Computed values

| compound | theory | remark | energy change on dissociation at 0 K [eV] |
|---|---|---|---|
| gas-phase dissociation BMe2(CH2SiMe3)⁺ → BMe(CH2SiMe3)⁺ + CH3 | ωB97M-V//ωB97X-D3(BJ) | not checked against measurements | 0.81 |